1. Ti on Hf's site near the interface of monoclinic HfO2(001) on amorphous SiO2, 0.8 Å into the monoclinic HfO2 from interface 2, at a site bonded to 7 O: HISS (remark: one site in one model; the same calculation in HSE06 missed its lab check) E(0/-1) − Ev, m-HfO2 4.81 eV